DFT results

La8RuPd2C [P2/m] / r2SCAN / interband contribution to ε2 at 3 eV: 11 / interband contribution to ε2 at 5 eV: 5.4
Y2Pd3Au4 [C2/m] / r2SCAN / interband contribution to ε2 at 3 eV: 13 / interband contribution to ε2 at 5 eV: 7.7
In₅Al [#123] / r2SCAN / interband contribution to ε2 at 0.5 eV: 152 / interband contribution to ε2 at 0.75 eV: 102 / interband contribution to ε2 at 1 eV: 65 / interband contribution to ε2 at 1.25 eV: 43 / interband contribution to ε2 at 1.5 eV: 32 / interband contribution to ε2 at 2 eV: 12
In₂GaF₈ [#12] / r2SCAN / interband contribution to ε2 at 0.5 eV: 1.0 / interband contribution to ε2 at 0.75 eV: 11 / interband contribution to ε2 at 1 eV: 3.6 / interband contribution to ε2 at 1.25 eV: 1.1 / interband contribution to ε2 at 1.5 eV: 0.43 / interband contribution to ε2 at 2 eV: 0.07
SrAu₂ZnAl [#119] / r2SCAN / interband contribution to ε2 at 3 eV: 5.6 / interband contribution to ε2 at 5 eV: 4.6
Y2MgRh5Si2 [P4/mbm] / r2SCAN / interband contribution to ε2 at 0.5 eV: 60 / interband contribution to ε2 at 0.75 eV: 42 / interband contribution to ε2 at 1 eV: 34 / interband contribution to ε2 at 1.25 eV: 28 / interband contribution to ε2 at 1.5 eV: 25 / interband contribution to ε2 at 2 eV: 16
Y4AsS2 [C2/m] / r2SCAN / interband contribution to ε2 at 3 eV: 7.3 / interband contribution to ε2 at 5 eV: 5.2
SrPtGe [#109] / r2SCAN / interband contribution to ε2 at 3 eV: 6.8 / interband contribution to ε2 at 5 eV: 5.2
NbPt4Zn3 [P4/mmm] / r2SCAN / interband contribution to ε2 at 0.5 eV: 51 / interband contribution to ε2 at 0.75 eV: 43 / interband contribution to ε2 at 1 eV: 32 / interband contribution to ε2 at 1.25 eV: 37 / interband contribution to ε2 at 1.5 eV: 28 / interband contribution to ε2 at 2 eV: 21
La₅MgZn₄ [#123] / r2SCAN / interband contribution to ε2 at 0.5 eV: 54 / interband contribution to ε2 at 0.75 eV: 32 / interband contribution to ε2 at 1 eV: 32 / interband contribution to ε2 at 1.25 eV: 34 / interband contribution to ε2 at 1.5 eV: 30 / interband contribution to ε2 at 2 eV: 21
Sc₃ZrAs₄ [#65] / r2SCAN / interband contribution to ε2 at 3 eV: 12 / interband contribution to ε2 at 5 eV: 9.9
LaRhSb₂ [#129] / r2SCAN+rVV10 / interband contribution to ε2 at 0.5 eV: 80 / interband contribution to ε2 at 0.75 eV: 55 / interband contribution to ε2 at 1 eV: 38 / interband contribution to ε2 at 1.25 eV: 21 / interband contribution to ε2 at 1.5 eV: 13 / interband contribution to ε2 at 2 eV: 13
Zr3P [Pnma] / r2SCAN / interband contribution to ε2 at 0.5 eV: 54 / interband contribution to ε2 at 0.75 eV: 41 / interband contribution to ε2 at 1 eV: 34 / interband contribution to ε2 at 1.25 eV: 33 / interband contribution to ε2 at 1.5 eV: 29 / interband contribution to ε2 at 2 eV: 23
TiPdAl₅ [#123] / r2SCAN / interband contribution to ε2 at 0.5 eV: 55 / interband contribution to ε2 at 0.75 eV: 26 / interband contribution to ε2 at 1 eV: 16 / interband contribution to ε2 at 1.25 eV: 16 / interband contribution to ε2 at 1.5 eV: 20 / interband contribution to ε2 at 2 eV: 18
Y₂Rh₅Al₂Sn [#127] / r2SCAN / interband contribution to ε2 at 3 eV: 9.3 / interband contribution to ε2 at 5 eV: 11
AuSn₃As [#12] / r2SCAN+rVV10 / interband contribution to ε2 at 3 eV: 16 / interband contribution to ε2 at 5 eV: 7.0